triclinic AuNb10Pt [P-1] / r2SCAN+SOC / ΔHf: -0.18 eV per atom
orthorhombic BeHg3S3Te [Amm2] / mBEEF / ΔHf: -0.31 eV per atom
Zr10Mo10B2C13 [P1], far pair / vdW-DF2 (remark: doubtful: it includes the strain energy of another functional's geometry) / energy change ΔE on forming the pair from isolated defects: 0.307 eV
orthorhombic Pd4Si [Fdd2] / GGA-PBEsol / electronic density of states near the Fermi level (within about 0.4 eV): 0.483 states/eV per atom
tetragonal CdO [I4/mcm], (110) facet, d_slab = 10.8 Å / N12-SX / calculated minimum direct band gap: 2.105 eV; vs measured: bulk CdO (Fm-3m): smallest direct gap 2.3 eV (approximate)
tetragonal Br4I2K2Ta [I4/mmm] / DFT-LDA / cell volume per atom: 31.0 Å^3/atom
monoclinic SeTe5Zn6 [Pm], neutral V_{Te} defect (site 1 of 5), 24 atoms per supercell, pure elements as reference / GGA-PBEsol / formation enthalpy: 3.26 eV
TaGaOCl4 [C2], sheet, 2 layers / rVV10 / ionization potential: 7.22 eV
Zn7S3Te4 [Imm2], neutral S vacancy (site 2 of 2), 28-atom cell, from the pure elements / optB86b-vdW (remark: doubtful: it includes the strain energy of another functional's geometry) / formation enthalpy: 3.40 eV
tetragonal MgRh2W [P4/mmm] / r2SCAN+SOC / cell volume per atom: 14.8 Å^3/atom
trigonal Cd2S2SeZn [P3m1], neutral F_{i} defect, 24 atoms per supercell, pure elements as reference / DFT-LDA (remark: doubtful: it includes the strain energy of another functional's geometry) / formation enthalpy: -2.12 eV
VP2O7 [C2/c], Fe substituting for V, 1 in 4 / r2SCANh / calculated ε(lowest unoccupied) − ε(highest occupied): 0.931 eV / total spin moment ms of the cell: 7 μ_B / maximum site-projected spin moment: 3.914 μ_B
rhombohedral GaLaO3 [R-3c], Sr_{La} defect, sublattice concentration 1/8 / r2SCAN+D4 / ΔE_sub: 3.96 eV
tetragonal FeGaPt2 [I4/mmm], neutral Ga_{Fe} defect, calculated in a cell of 32 atoms / GGA-PBEsol / electronic density of states near the Fermi level (within about 0.4 eV): 0.741 states/eV per atom / degree of spin polarisation around EF: -67.09 % / total spin moment ms of the cell: 22.78 μ_B / maximum site-projected spin moment: 2.942 μ_B
orthorhombic BNbW [Cmcm], (001) facet, d_slab = 6.3 Å / r²SCAN / electronic density of states near the Fermi level (within about 0.2 eV): 0.482 states/eV per atom
orthorhombic O4SnSr2 [Cmce], (110) facet, d_slab = 10.4 Å / GGA-PBEsol / ionization potential: 5.13 eV
monoclinic Ca3Ga4Mg2 [C2/m] / GGA-PBEsol / length of lattice vector a: 11.36 Å / b: 4.499 Å / c lattice constant: 8.801 Å / mass density: 3.549 g/cm^3 / average nearest-neighbor distance ⟨dNN⟩: 2.807 Å / angle between the a and c axes of the conventional cell: 111.3 degrees
tetragonal Hf2Ni9Pd [P4/mmm], neutral V_{Ni} defect (site 4 of 4), calculated in a cell of 48 atoms / r2SCAN+rVV10 / electronic density of states near the Fermi level (within about 0.4 eV): 0.768 states/eV per atom / degree of spin polarisation around EF: -46.08 % / total spin moment ms of the cell: 8.833 μ_B / maximum site-projected spin moment: 0.804 μ_B
trigonal PtSe2Te2Zr [P3m1], P_{Se} defect (next to 3 Zr), sublattice concentration 1/8 / vdW-DF-C09 / electronic density of states near the Fermi level (within about 0.4 eV): 0.213 states/eV per atom
orthorhombic AsCaMn2N [Cmcm], neutral Ca_{i} defect, 30 atoms per supercell, pure elements as reference / r²SCAN / formation enthalpy: 4.82 eV
In3SbS6 [P21/m] / rMS-RPBEl / hole eff. mass (directional harmonic avg.): 2.822 m_0
orthorhombic Mo3Nb2Ta [Amm2], (010) facet, d_slab = 9.6 Å / HSE12s / E_vac − EF: 3.65 eV
tetragonal AlGaIn2Te4 [I-42m] / N12 (remark: doubtful: it includes the strain energy of another functional's geometry) / ΔHf: -0.27 eV per atom
monoclinic In2Po5 [C2/m] / rVV10 / cell volume per atom: 38.3 Å^3/atom
HfZrTi2Si8 [Pmm2], neutral Ti vacancy (site 1 of 2), 48-atom cell / HSE / electronic density of states near the Fermi level (within about 0.4 eV): 0.188 states/eV per atom
trigonal Cd2OS [P3m1], neutral Cd_{i} defect, 36 atoms per supercell, pure elements as reference / HSE (remark: doubtful: it includes the strain energy of another functional's geometry) / formation enthalpy: 1.75 eV
CuAlSTe [Cc], Sb substituting for Te, 1 in 8 / r²SCAN / length of lattice vector a: 8.017 Å / b: 8.014 Å / c lattice constant: 6.804 Å / mean dopant–neighbour distance over the 4 closest atoms: 2.585 Å / ΔV/V (per-atom volumes): 0.169 %
hexagonal HfN2Zr [P-6m2], Nb_{Hf} defect, sublattice concentration 1/9 / r²SCAN / electronic density of states near the Fermi level (within about 0.4 eV): 0.260 states/eV per atom
hexagonal Nb5Si3 [P63/mcm], Pt_{Si} defect, 16.7% Pt doping / HSE / electronic density of states near the Fermi level (within about 0.4 eV): 0.448 states/eV per atom
tetragonal BaCu4O4Pb [I-4m2] / GGA-PBEsol (remark: doubtful) / hole eff. mass (directional harmonic avg.): 2.354 m_0
tetragonal Ga3PdPt4Sr2 [P-4m2], neutral V_{Pt} defect (site 1 of 3), 30 atoms per supercell, pure elements as reference / HSE (remark: doubtful: it includes the strain energy of another functional's geometry) / formation enthalpy: 1.94 eV
cubic AlCoMn2 [F-43m], Zr_{Mn} defect (next to 4 Co and 4 Mn), sublattice concentration 1/16 / r²SCAN / total spin moment ms of the cell: 61 μ_B / maximum site-projected spin moment: 3.734 μ_B